crystal, case, method, remark, isotropic ¹⁰⁷Ag hyperfine coupling a [MHz], axial ¹⁰⁷Ag hyperfine coupling b (A∥ = a + 2b) [MHz]
corundum (aluminum oxide), "Ag-for-Al substitution (AgAl), charge -1, spin 1/2, about C1 symmetry, nucleus: Ag with 6 O at 2.02 to 2.31 Å, part of the defect and with the most spin", DD-PBE0 on HSE06 geometries, "transition-metal guests' couplings missed their lab check; the orbital term is left out, and may be large", 107, -38.2